First-principles data

Task: estimate the rev-vdW-DF2//r²SCAN+rVV10 result for the reaction N-H* + Ge(OMe)4 → N-Ge(OMe)3* + MeOH (first ligand exchange) on β-Si₃N₄(0001) surface with 6.0 NH₂/nm² and 6.0 NH/nm² (lateral cell size 1.50 nm²) (remark: r2SCAN+rVV10 missed its lab check on barriers).
Answer: transition-state energy above the adsorbed reactants 0.53 eV, ΔE‡ relative to separated reactants -0.17 eV, reverse barrier from the adsorbed products 0.45 eV and overall barrier Eb (biggest climb from any state to a downstream state, up to and including desorption) 0.53 eV